When a neutral Mg atom on In's site in InP (001) (clean, 2x4 mixed-dimer reconstruction) (in-plane supercell area 2.77 nm²) is calculated with r²SCAN+rVV10, the mean length of the Mg atom's bonds to the host (in the top atomic layer) is 3.04 Å, the mean length of the Mg atom's bonds to the host (in the second atomic layer (a fourfold site next to one cation)) is 2.85 Å, the mean length of the Mg atom's bonds to the host (in the second atomic layer (a fourfold site next to two cations)) is 2.72 Å, the mean length of the Mg atom's bonds to the host (in the second atomic layer (a threefold site next to one cation)) is 2.64 Å, the mean length of the Mg atom's bonds to the host (in the fourth atomic layer) is 2.57 Å and the mean length of the Mg atom's bonds to the host (in the sixth atomic layer) is 2.53 Å.
When monoclinic ZrO$_2$, space group P21/c, with Lu on 6.25% and Nb on 6.25% of cation sites (fully relaxed Zr$_{28}$Lu$_2$Nb$_2$O$_{64}$ supercell, one special quasi-random structure) is calculated with HSE06 on r²SCAN+rVV10 geometries (remark: not checked against measurements), the calculated band gap (counting any defect levels) is 4.60 eV.
We ran transition-state theory on optB88-vdW//r²SCAN+rVV10 on methoxo(methyl)bis(methylcyclopentadienyl)hafnium adsorbed on a full inhibitor layer of butylphosphonic acid (bound by BuPO3H2 → PC4H10O3* + ½ H2; 5.4 per nm²), less one molecule per cell, on clean tungsten (110) surface (in-plane cell area 1.48 nm², pressure of the gas 10 Pa) (remark: not checked against measurements; the reference layer relaxed to a lower form; with estimated vibrations) and found that its log10 of the equilibrium fractional coverage by the intact molecule, ignoring reactions (250 °C) is -7.4.
When an O atom (in C10H14CuO4; bonded to C, and to 2 Mo of the surface; O-C 1.45 Å, O-surface Mo 2.10 to 2.18 Å) of the adsorbed product of the step Cu(acac)2 → Cu(acac)* + acac* on adsorbate-free Mo(110) (at a coverage of 0.89/nm²) is calculated with RPBE ΔSCF on r²SCAN+rVV10 geometries (remark: not checked against measurements; the product may have lower forms), the core-level O 1s binding-energy shift (relative to O bonded to 2 H in gaseous H2O, after adding the adsorbate-free surface's work function) is -4.34 eV.
We ran DD-RSH-CAM on Zr on Al's site in alpha-AlF3 (R-3c) (remark: this method missed its lab check) and found that its highest stable charge is 1 e and its lowest stable charge is -3 e.
When a full inhibitor layer of (3-aminopropyl)triethoxysilane (bound by APTES + OH* → SiC9H22NO3* + H2O) on amorphous Al2O3 with 7.2 OH per nm² (1.11 nm² cell, 2.7 molecules per nm²) is calculated with HSE06-D3(BJ)//r²SCAN+rVV10 (remark: r2SCAN+rVV10 missed its lab check on layers' densities and losses; another form of the layer is likelier; one patch of a glass that a learned potential made; some protons have moved; the full layer is unfavourable at 200 °C and 100 Pa; the slab has a lower form), the mean reaction energy per molecule is -0.58 eV and the reaction energy of putting back the most weakly held molecule is -0.24 eV.
We ran ωB97M-V//PBE0-D3(BJ) on the gas-phase reaction TaBr5 + H2 → TaHBr4 + HBr (remark: not checked against measurements) and found that its activation enthalpy at 298 K (one step, from separated reactants) is 105.1 kJ/mol, its Gibbs energy of activation at 298 K and 1 bar (one step, from separated reactants) is 139 kJ/mol, its Gibbs energy of activation at 500 K and 1 bar (one step, from separated reactants) is 164 kJ/mol and its Gibbs energy of activation at 700 K and 1 bar (one step, from separated reactants) is 190 kJ/mol.
When (dimethylamino)trimethylsilane adsorbed on amorphous HfO2 with 6.7 OH per nm² (1.19 nm² cell) is calculated with HSE06-D3(BJ)//r²SCAN+rVV10 (remark: not checked against measurements; one patch of a glass that a learned potential made), the molecular adsorption energy (negative if bound) is -1.27 eV.
We ran r2SCAN on a Ga atom (bonded to 4 O; 2.88 Å from the defect) at an O vacancy holding two H (charge +2; as one H on metal and a hydroxyl; the missing O was bonded to 2 In and 1 Zn; nearest metals In at 2.0 Å, In at 2.1 Å, Zn at 2.3 Å, In at 3.2 Å and Zn at 3.3 Å) in amorphous indium gallium zinc oxide with an atomic ratio of In:Ga:Zn = 5:1:3 (remark: such values missed their lab check; a learned potential made the glass) and found that its quadrupole coupling C_Q of ⁷¹Ga is 17.7 MHz and its field-gradient asymmetry η is 0.80.
We ran CCSD(T)//ωB97X-D3(BJ) on the gas-phase ion-pair formation e⁻ + S(OH)(OEt) → S(OH)⁻ + OEt⁺ (rearranged) + e⁻ (remark: not checked against measurements) and found that its thermochemical threshold energy at 0 K is 7.49 eV.
When the decomposition of surface-bound CHCOH to surface-bound CCOH and hydrogen adatom on Ru(10$\bar{1}$5) is calculated with harmonic transition-state theory on optB88-vdW//rev-vdW-DF2 (remark: the same calculation in rev-vdW-DF2 missed its lab check on barriers), the log10 of the forward rate constant in s⁻¹ (200 °C) is 11.8, the log10 of the forward rate constant in s⁻¹ (300 °C) is 12.1, the log10 of the forward rate constant in s⁻¹ (400 °C) is 12.3, the log10 of the backward rate constant in s⁻¹ (300 °C, per site at unit coverages) is 6.9 and the log10 of the reaction probability per collision from the gas (300 °C) is 0.0.
We ran rev-vdW-DF2 on NH$_2$ adsorbed on Al-terminated θ-CuAl$_2$(001) (slab cell with a surface area of 1.46 nm²) (remark: the surface itself rearranges) and found that its work function (8.2 per nm²) is 2.15 eV, its mean Bader charge per adsorbate (8.2 per nm²) is -0.92 e and its work function (10.9 per nm²) is 2.25 eV.